First-principles data

Task: estimate the TM result for Au8In2Ge (Immm) (remark: doubtful: it includes the strain energy of another functional's geometry).
Answer: ΔE$_f$ -0.03 eV/atom

Task: estimate the hybrid DFT (HSE06) result for YCo2AlC (Cmcm) (remark: doubtful: it includes the strain energy of another functional's geometry).
Answer: ΔE$_f$ -0.18 eV/atom

Q: What does r2SCAN+rVV10 give for Ba$_2$Nb$_2$O$_7$ (No. 12)?
A: The ΔE$_f$ is -3.09 eV/atom.

Q: What does DFT (PBEsol) give for MoPt$_2$SiGe$_2$ (No. 26)?
A: The ΔE$_f$ is -0.52 eV/atom.